Simulation summary

According to transition-state theory on RPBE//r2SCAN+rVV10, the etch step (*O)2SiF2 + CHF3(g) → (*O)SiF3 + *OCHF2 (CHF3 breaking the Si-O back bond) on α-quartz SiO2(0001) with 9.7 geminal silanols per nm² (1.44 nm² cell) (remark: r2SCAN+rVV10 missed its lab check on barriers) has a log10 of the reaction rate per free site in s⁻¹ from the gas phase at 1 Torr and 25 °C of -64.2, a log10 of the reaction rate per free site in s⁻¹ from the gas phase at 1 Torr and 250 °C of -36.6 and a log10 of the reaction rate per free site in s⁻¹ from the gas phase at 1 Torr and 600 °C of -21.6. At the PBE0-D3(BJ)//ωB97X-D3(BJ) level, gaseous SiH(SH) (name: hydrido(sulfanyl)silicon) (remark: not checked against measurements) shows a vertical ionization potential of 9.06 eV, an IP_ad of 8.69 eV, a vertical first electron affinity of 0.73 eV, an adiabatic electron affinity (AEA) of 0.92 eV and a vertical detachment energy (VDE) of the anion of 1.00 eV. At the r²SCAN level, hcp Ru(10-10) with 7.6 O atoms per nm², deposited at random and annealed (mean of 2 samples, cut with its top layer 0.78 Å above the next, 92 Å² surface cell) (remark: not checked against measurements; the samples are probably one ordered structure) shows a share of surface-reflected electrons that conserve k∥ of 0.34 and an interband reflection probability of electrons of 0.59. At the optB88-vdW//r2SCAN+rVV10 level, the reaction SiH3(NiPr2) → SiH2(NiPr2)* + H* (SiH3(NiPr2) = (diisopropylamino)silane) at a full inhibitor layer of (dimethylamino)trimethylsilane (bound by SiMe3(NMe2) → SiC5H14N* + ½ H2; 2.0 per nm²), less one molecule per cell, on W(110) (clean surface) (1.48 nm² supercell) (remark: not checked against measurements) shows a saddle-point energy relative to the isolated reactants of -3.06 eV, an activation barrier relative to the adsorbed state of 0.03 eV and an energy of the adsorbed products relative to the separated reactants of -3.45 eV. According to a collision-limit estimate on ωB97M-V//PBE0-D3(BJ), the gas-phase reaction Al(iBu)Cl2 → AlCl2 + iBu (remark: not checked against measurements) has a log10 of an upper bound on the high-pressure rate constant in s⁻¹ at 200 °C of -18.4, a log10 of an upper bound on the high-pressure rate constant in s⁻¹ at 300 °C of -11.8 and a log10 of an upper bound on the high-pressure rate constant in s⁻¹ at 400 °C of -7.1. At the PBE0-D3(BJ)//ωB97X-D3(BJ) level, the gas-phase dissociative ionization e⁻ + WH2Cl → WH2 + Cl⁺ + 2 e⁻ (remark: not checked against measurements) shows a thermochemical threshold Eth(0 K) of 17.40 eV. According to r2SCAN+rVV10 on rescaled PBEsol geometries, the (1 1 -1) face of MoSi2 (C11b structure, unreconstructed, vicinal to (110), third lowest-energy edge termination in PBEsol at midway chemical potentials, whose least coordinated atom is Mo with 5 neighbours, with 1 fewer Si atom per period than the crystal and its terraces would have) (remark: not checked against measurements; run without spin, though a magnetic state lies lower) has a surface energy γ (chemical potentials midway between the pure elements' limits) of 3.08 J m-2. At the r²SCAN level, yttrium-doped HfO2 in the polar Pca2_1 phase, Y on 6.25% of cation sites with compensating V_O on 1.56% of O sites ((111) thin film under +2% epitaxial strain, equal biaxial, one Hf30Y2O63 SQS supercell, single-domain, Cartesian 1 along the longest lattice vector of the polar cell, 3 along +P with fluorite as the zero of polarization) (remark: not checked against measurements) shows a stiffness coefficient C44 of 81 GPa, a stiffness coefficient C55 of 49 GPa and a stiffness coefficient C66 of 99 GPa. At the ωB97M-V//ωB97X-D3(BJ) level, the gas-phase dissociation HfCpH⁺ → HfCp⁺ + H (remark: not checked against measurements; a ground state's spin is unsure; spin-contaminated) shows a dissociation energy D_0 of 2.84 eV. At the LAK + Boltzmann transport with a constant relaxation time level, HfBe5 (space group P6/mmm, #191) (relaxed using the r2SCAN functional) (remark: the same calculation in r2SCAN missed its lab check on Hall coefficients for a constant mean free path) shows an initial slope dρ_H/dB of the ordinary Hall resistivity for B ∥ a at 295 K (negative if electron-like) of 6.26 ×10⁻¹⁰ m³/C, an ordinary Hall resistivity per unit field ρH/B at 295 K for weak B along c (negative for electron-like conduction) of 8.65 ×10⁻¹⁰ m³/C and a directionally averaged low-field Hall coefficient R0 at T = 295 K of 7.06 ×10⁻¹⁰ m³/C. At the r²SCAN level, BaPdSb2 (space group Cmcm, #63) (r2SCAN-relaxed structure, a < c < b) (remark: without dispersion, so weakly bound layers or chains may lie too far apart) shows a resistivity–mean free path product for transport along a, constant-λ approximation of 25.1 ×10⁻¹⁶ Ω m², a (ρ₀λ)_b, constant mean free path of 69.7 ×10⁻¹⁶ Ω m², a resistivity–mean free path product for transport along c, constant-λ approximation of 19.4 ×10⁻¹⁶ Ω m² and a constant-mean-free-path ρλ (harmonic mean over the three principal axes) of 28.4 ×10⁻¹⁶ Ω m². At the optB88-vdW//r2SCAN+rVV10 level, an inhibitor layer of butylamine (bound by BuNH2 → C4H10N* + ½ H2) on bare TiN(100) (1.78 nm² cell) (remark: r2SCAN+rVV10 missed its lab check on layers' densities and losses) shows a θ_sat, until sites run out or further molecules gain over 0.5 eV less than the first of 5.6 molecules per nm². At the PBEsol on HSE06 geometries level, a native N interstitial in hexagonal GaN (charge +2, spin 1/2, about C1 symmetry, nucleus: Ga with 4 N at 1.89 to 2.05 Å, 2.77 Å from the atom with the most spin) (remark: the isotropic part lacks core polarization) shows an isotropic hyperfine parameter a(⁶⁹Ga) of 110 MHz and a dipolar hyperfine coupling T(⁶⁹Ga) (A∥ = A_iso + 2T) of 22.9 MHz. At the HSE06 + Boltzmann transport with a constant relaxation time level, Li2AgPb (space group F-43m) (r2SCAN structure) (remark: the same calculation in r2SCAN missed its lab check on Hall coefficients for a constant mean free path) shows a low-field Hall coefficient R0 at T = 295 K of 2.40 ×10⁻¹⁰ m³/C. At the PBE0-D3(BJ)//ωB97X-D3(BJ) level, the gas-phase dissociative ionization e⁻ + Zn(NEt2)2 → Zn(NEt2) + NEt2⁺ (rearranged) + 2 e⁻ (remark: not checked against measurements) shows a thermochemical threshold Eth(0 K) of 8.16 eV. At the LAK on r2SCAN geometries level, an O atom (bonded to 2 In, 1 Ga and 1 Zn; 2.84 Å from the defect) at an O vacancy holding two H (charge 0; as two H on metals; the missing O was bonded to 2 In, 1 Ga and 1 Zn; nearest metals Ga at 2.2 Å, Zn at 2.2 Å, In at 2.2 Å, In at 2.3 Å and In at 3.6 Å) in amorphous phase of In-Ga-Zn-O with 10:1:1 cation stoichiometry (remark: such values missed their lab check; a learned potential made the glass) shows a C_Q (e²qQ/h) of ¹⁷O of 2.77 MHz. At the PBE0-D3(BJ)/SMD//B3LYP-D4 with no outer waters level, the aqueous conversion of [Nb(O2)3(H2O)]⁻ (roughly capped octahedral, singlet, ligand bound by 6 O) to [Nb(HO2)(O2)2(OH)]⁻ (pentagonal pyramidal, singlet, ligand bound by 5 O, protonated at O) (balanced by liquid water; ligand, in any protonation state: peroxide) (remark: not checked against measurements) shows a standard Gibbs energy difference (products − reactants) at 25 °C of 14.9 kJ/mol. According to rev-vdW-DF2, CH3 adsorbed on Al/Co-terminated CoAl(110) (surface cell area 0.91 nm²) (remark: not checked against measurements; a forced packing, past saturation) has a coverage-averaged adsorption energy at 13.2/nm², per adsorbate, negative when stable of -1.11 eV. According to RPBE//rev-vdW-DF2, the reaction of Pt(PF3)4(g) with SiH4(g) to give PtSi(s), 4 PF3(g) and 2 H2(g) (remark: this method missed its lab check, putting depositions too far uphill) has an electronic reaction energy ΔEr of 0.20 eV, a thermodynamic driving force as ΔG of reaction at 200 °C, each gas at 1 bar of -2.86 eV, a thermodynamic driving force as ΔG of reaction at 300 °C, each gas at 1 bar of -3.43 eV and a thermodynamic driving force as ΔG of reaction at 400 °C, each gas at 1 bar of -4.00 eV. At the HSE06 on r2SCAN+rVV10 geometries level, a polar o-phase (Pca21) HfO2 (111) film with 3 layers of metal ions and vacuum on both sides (bare slab, in-plane cell relaxed, areas taken before relaxation, polar axis [001]) (remark: not checked against measurements; the k-mesh can miss a band edge) shows an ionisation energy EI on the P+ side of 6.73 eV, a VBM depth below the vacuum level of the negative polar face of 8.21 eV, a depth of the conduction band minimum below the vacuum level of the positive polar face of 1.76 eV, an electron affinity of the negative polar surface of 3.23 eV and a computed electronic band gap (counting any surface states) of 4.97 eV. At the ωB97M-V//PBE0-D3(BJ) level, the gas-phase reaction ZnCl(OH) → ZnCl + OH (remark: not checked against measurements) shows a bond dissociation energy at 298 K (as an enthalpy) of 404.0 kJ/mol, a Gibbs free energy change of the reaction at 298 K and 1 bar of 362 kJ/mol, a Gibbs free energy change of the reaction at 500 K and 1 bar of 333 kJ/mol and a Gibbs free energy change of the reaction at 700 K and 1 bar of 305 kJ/mol. According to LAK ΔSCF on r2SCAN geometries, an O atom (neighbours In at 2.03 Å (which has 6 O), In at 2.06 Å (4 O), In at 2.39 Å (6 O), In at 2.42 Å (6 O); 2.51 Å from the defect) at an O vacancy holding two H (charge 0; as two H on metals; the missing O was bonded to 3 In; nearest metals In at 1.9 Å, In at 2.1 Å, In at 2.1 Å, In at 3.7 Å and In at 3.7 Å) in amorphous In-Ga-O with In:Ga = 3:1 (remark: not checked against measurements; a learned potential made the glass) has a ΔBE(O 1s) relative to the O mean in the defect-free film of -0.48 eV. At the DD-PBE0 on HSE06 geometries level, a pair made of substitutional P on the Si site and substitutional C on the N site in beta-Si3N4 (space group P6_3/m, #176) (charge -1, spin 1/2, on the N site with 3 Si at a mean 1.74 Å, about Cs symmetry, nucleus: P with 1 C at 1.71 Å and 3 N at 1.73 to 1.82 Å, part of the defect and with the most spin) (remark: this charge is never the stable one; the isotropic part lacks core polarization) shows an A_iso(³¹P) of 2888 MHz and an axial hyperfine parameter b of phosphorus-31 (with A∥ = a + 2b) of 112 MHz. At the PBEsol on r2SCAN geometries level, Ta on Si's site in Ti5Si3 (space group P63/mcm) (rich limits set by the pure elements or spontaneous vacancies, ignoring other compounds) (remark: not checked against measurements) shows a defect formation energy of dissolved Ta, Ti-rich chemical potentials, bulk Ta reference of 1.45 eV and a defect formation energy of dissolved Ta, Si-rich chemical potentials, bulk Ta reference of 3.69 eV.